First-principles data

clean Pt(111), N atom (bonded to 2 C and Si, and to Pt of the surface; one of 2 alike) of intact adsorbed SiMe2(NMe2)2, coverage 0.94 × 10¹⁴ cm⁻²; r²SCAN on r²SCAN+rVV10 geometries; ground-state QTAIM charge of N: -1.37 e; N Bader charge (core-hole state, incl. hole charge): -1.27 e; adsorbate Bader electron gain in the core-hole state (overstates charge transfer): 0.52
amorphous Al<sub>2</sub>O<sub>3</sub> sandwiched between TiN(001) electrodes with 5.2 additional O atoms/nm², N atom (bonded to 6 Ti at 2.10 to 2.17 Å; 3.0 Å from the defect's centre; 2.1 Å into the electrode from the electrode's outer plane) at O on N's site (4.3 Å into the electrode from the electrode's outer plane) in a stack; r²SCAN (remark: one small model of the interface; the stack has a lower, rebuilt form); ground-state QTAIM charge of N: -1.82 e